Simulation summary

At the rev-vdW-DF2 level, the reaction Hf(CH3O)(MeCp)2* → Hf(MeCp)2* + CH3O* on Si-terminated HfSi(210) (axes b < c < a) (remark: this method puts whole depositions too far uphill) shows an energy change of the surface reaction, each species adsorbed on its own of 0.83 eV.